Computed values

argutite (GeO2), Li replacing Ge by DFT-HSE06 => Li–O nearest-neighbour bond length for charge +1 1.92 Å, distance of the Li atom from the lattice site, charge +1 0.04 Å, Li–O nearest-neighbour bond length for charge 0 1.89 Å, distance of the Li atom from the lattice site, charge 0 0.09 Å, Li–O nearest-neighbour bond length for charge -2 1.91 Å, distance of the Li atom from the lattice site, charge -2 0.08 Å
cubic perovskite SrTiO3, interstitial Li atom by DFT-r2SCAN => Li–O nearest-neighbour bond length for charge +1 1.88 Å
C-type Dy2O3, Li replacing Dy, on the 8a site with 6 O neighbours at a mean 2.28 Å by DFT-HSE06 (remark: this charge state isn't settled) => Li–O nearest-neighbour bond length for charge +2 1.94 Å, distance of the Li atom from the lattice site, charge +2 0.77 Å, Li–O nearest-neighbour bond length for charge 0 2.00 Å, distance of the Li atom from the lattice site, charge 0 0.38 Å, Li–O nearest-neighbour bond length for charge -2 2.33 Å, distance of the Li atom from the lattice site, charge -2 0.06 Å